DFT results

Si4CSn3 (space group #115) | DFT-HSE06 | computed band gap: 0.00 eV